Si(001) with an overlayer of SiO2, Si atom (bonded to 3 O at 1.61 to 1.64 Å and 1 N at 1.71 Å; bonded to the added N; 3.2 Å into the amorphous SiO2 from the interface) at a Si dangling bond (backed by three O) with added NH2 (charge 0; 2.7 Å into the amorphous SiO2 from the interface) in a stack / HSE06 ΔSCF (remark: atoms' shifts narrowly missed their lab check; one small model of the interface; the frozen core made Si's shifts 12% too large in test molecules; includes this model's interface dipole) / Si 2p XPS chemical shift from the mean binding energy inside the defect-free silicon: 3.57 eV